{"formula": "Hg5SeTe4", "sg": "I4/mmm", "case": "on the lattice of Pb5SeTe4", "xc": "GGA-PBEsol", "D(E) averaged from about 0.2 eV below to about 0.2 eV above EF [states/eV per atom]": 0.766}
{"formula": "Ru2Rh", "sg": "C2/c", "case": "-1.2% uniaxial strain along [001]", "xc": "GGA-PBEsol", "computed band-gap energy [eV]": 0.0}
{"formula": "Sc3La", "sg": "Fm-3m", "xc": "PBEsol+SOC", "D(E) averaged from about 0.2 eV below to about 0.2 eV above EF [states/eV per atom]": 1.677, "mean carrier speed at the Fermi energy [10⁵ m/s]": 2.281}
{"formula": "white tin (Sn)", "case": "uniaxial strain ∥ [110]: -2.4%, transverse dimensions constant", "xc": "GGA-PBEsol", "lowest q = 0 optical phonon frequency ν_opt (minus sign if imaginary) [cm⁻¹]": 42.77}